BHOH_ads on molybdenum (321) was studied in RPBE//rev-vdW-DF2 (remark: the same calculation in rev-vdW-DF2 missed its lab check), where its formation energy relative to BH$_3$(g), H$_2$O(g) and H$_2$(g) equals -2.55 eV.
a molecule of N$_2$ occupying an interstice of a low-density amorphous InGaZnO$_4$ network (mass density 5.24 g/cm³) (site beside a cavity, molecular N$_2$ when q = 0, metal-bonded through only one N, N–Zn bond length 2.26 Å, n-type limit with E$_F$ at the CBM, vs. N$_2$ gas) was studied in DD-PBE0 (remark: a learned potential made the glass; not checked against measurements; without dispersion; one site in one model), where its defect formation energy, q = 0 equals 0.19 eV.
Within optB88-vdW//rev-vdW-DF2, adsorbed SiHC(CH3)(NCH3)2 on Co(0001) (remark: the same calculation in rev-vdW-DF2 missed its lab check; some starts fell apart, so it may be short-lived) is found to have a reaction energy of formation from gaseous CH$_4$, NH$_3$, SiH$_4$ and H$_2$ of 3.84 eV.
Within r2SCAN, an O vacancy near the interface of SiO2 on Si(001) (3.9 Å into the amorphous SiO2 from interface 2, at a site bonded to 2 Si, Fermi level at the VBM of Si, against O2 molecules) (remark: one site in one model; not checked against measurements) is found to have a formation energy (q = 0) of 5.63 eV.
oxygen vacancy near the a-Al$_2$O$_3$/a-InGaZn$_4$O$_7$ interface (with the Fermi level at the a-InGaZn$_4$O$_7$ VBM and O$_2$ molecules as reference state, 1.9 Å into a-Al$_2$O$_3$ from interface 1, 4 aluminum neighbors) was studied in HISS (remark: one site in one model; not checked against measurements), where its formation energy (q = 0) equals 6.60 eV.
TiCpCl2 adsorbed on N/Ti-terminated TiN(100) was studied in r2SCAN+rVV10//rev-vdW-DF2 (remark: the same calculation in rev-vdW-DF2 missed its lab check), where its formation energy referenced to solid Ti and gas-phase CH$_4$, HCl and H$_2$ equals 0.15 eV.
Within r2SCAN+rVV10//rev-vdW-DF2, SiFCH$_3$ on Si-terminated MnP-type RhSi(011), axes b < a < c (remark: the same calculation in rev-vdW-DF2 missed its lab check) is found to have a reaction energy of formation from gaseous CH$_4$, SiH$_4$, HF and H$_2$ of -2.27 eV.
CH3CNC adsorbed on Rh(111) was studied in rev-vdW-DF2 (remark: this method missed its lab check), where its formation energy relative to CH$_4$(g), NH$_3$(g) and H$_2$(g) equals 3.75 eV.
Within RPBE//rev-vdW-DF2, adsorbed CH$_2$CCHCCH$_2$ on Al/Ni-terminated NiAl(110) (remark: the same calculation in rev-vdW-DF2 missed its lab check) is found to have a formation energy relative to CH$_4$(g) and H$_2$(g) of 7.62 eV.
CH$_3$C(CH$_2$)N adsorbate on Mo$_3$Si(110), Si-terminated was studied in optB88-vdW//rev-vdW-DF2 (remark: the same calculation in rev-vdW-DF2 missed its lab check), where its formation energy relative to CH$_4$(g), NH$_3$(g) and H$_2$(g) equals 2.06 eV.
CH3CH2CH2CH2 adsorbed on Al/Rh-terminated RhAl(110) was studied in r2SCAN+rVV10//rev-vdW-DF2 (remark: the same calculation in rev-vdW-DF2 missed its lab check), where its formation energy relative to CH$_4$(g) and H$_2$(g) equals 2.48 eV.
TaCp adsorbed on Si-terminated TaSi2(10-12) was studied in r2SCAN+rVV10//rev-vdW-DF2 (remark: the same calculation in rev-vdW-DF2 missed its lab check), where its ΔE$_f$ (vs. Ta(s), CH$_4$(g), H$_2$(g)) equals 4.03 eV.
an O vacancy near the interface of Hf$_{0.5}$Zr$_{0.5}$O$_2$/SiO$_2$ on the Si(001) substrate (3.7 Å into the amorphous Hf0.5Zr0.5O2 from interface 3, the second interface of SiO2 with Hf0.5Zr0.5O2, at a site bonded to 2 Hf + 1 Zr, Fermi level at the VBM of Si, against O2 molecules) was studied in HISS (remark: one site in one model; not checked against measurements), where its formation energy (q = 0) equals 6.60 eV.
an O vacancy near the interface of Al2O3 on Si(001) (6.7 Å into the amorphous Al2O3 from interface 1, the upper (001) face of Si against Al2O3, at a site bonded to 3 Al, Fermi level at the VBM of Si, against O2 molecules) was studied in HSE06 (remark: one site in one model; includes a wider rearrangement of the stack; not converged with the cell's size; not checked against measurements), where its formation energy (q = +1) equals 5.11 eV.
Within rev-vdW-DF2, AlH$_2$_ads on platinum (111) (remark: this method missed its lab check; a bond is so stretched that an adsorbate may be little more than its pieces) is found to have a formation energy from bulk Al and gaseous H$_2$ of -2.03 eV.
Within r2SCAN+rVV10//rev-vdW-DF2, cyclo[CH2CH2CH2CHCHCH] adsorbed on Si-terminated Mo5Si3(110) (remark: the same calculation in rev-vdW-DF2 missed its lab check) is found to have a formation energy relative to CH$_4$(g) and H$_2$(g) of 5.15 eV.
Within HISS, an O vacancy in the near-interface region of SiO$_2$ on polar-face 4H-SiC (2.5 Å into the amorphous SiO2 from interface 2, the C face, (000-1), of 4H-SiC against SiO2, at a site bonded to 2 Si, Fermi level at the VBM of 4H-SiC, against O2 molecules) (remark: one site in one model; not checked against measurements) is found to have a formation energy (q = +2) of 4.92 eV, a formation energy (q = +1) of 6.15 eV, a formation energy (q = 0) of 6.40 eV, a formation energy (q = -1) of 10.49 eV and a formation energy (q = -2) of 15.14 eV.
the cyclic fragment cyclo[CH$_2$CH$_2$CH$_2$CH$_2$CH$_2$CH] adsorbed on Si-terminated MoSi$_2$(112) in its tetragonal form was studied in optB88-vdW//rev-vdW-DF2 (remark: the same calculation in rev-vdW-DF2 missed its lab check), where its formation energy relative to CH$_4$(g) and H$_2$(g) equals 3.06 eV.
interstitial F in amorphous In-Ga-Zn-O with an In:Ga:Zn atomic ratio of 1:3:2 (fluoride site at q = -1, bond lengths F–In 2.24 Å and F–Ga 2.26 Å, E$_F$ at the CBM, referenced to ½F$_2$) was studied in HSE06 (relaxed in HSE06) (remark: a learned potential made the glass; not checked against measurements; one site in one model), where its defect formation energy, q = -1 equals -3.47 eV.
the N_O defect in a-In-Zn-O (In/Zn = 1/3) (O site originally coordinated by three In (2.08, 2.11, 2.35 Å) and one Zn (2.15 Å), E$_F$ at the CBM, relative to ½N$_2$ and ½O$_2$) was studied in DD-PBE0 (remark: a learned potential made the glass; not checked against measurements, and a related check on crystals missed; a single hole may be bound too weakly; one site in one model), where its defect formation energy, q = 0 equals 4.36 eV.
Al(CH$_3$)Cl(ads) on Al-terminated CuAl$_2$(001), θ phase was studied in optB88-vdW//rev-vdW-DF2 (remark: the same calculation in rev-vdW-DF2 missed its lab check), where its formation energy referenced to solid Al and gas-phase CH$_4$, HCl and H$_2$ equals -1.72 eV.
Within rev-vdW-DF2, MoO(HCl)(NH)Cl3 adsorbed on Mo/N-terminated β-Mo2N(001) (remark: this method missed its lab check; some starts fell apart, so it may be short-lived) is found to have a formation energy referenced to solid Mo and gas-phase HCl, NH$_3$, H$_2$O and H$_2$ of -5.24 eV.
Ru(dmbd)(CO) adsorbed on Ru(10-15) (dmbd: 2,3-dimethylbutadiene) was studied in rev-vdW-DF2 (remark: this method missed its lab check), where its formation energy referenced to solid Ru and gas-phase CH$_4$, H$_2$O and H$_2$ equals 3.97 eV.
Within RPBE//rev-vdW-DF2, CH$_3$NC_ads on iridium (111) (remark: the same calculation in rev-vdW-DF2 missed its lab check) is found to have a formation energy relative to CH$_4$(g), NH$_3$(g) and H$_2$(g) of 2.71 eV.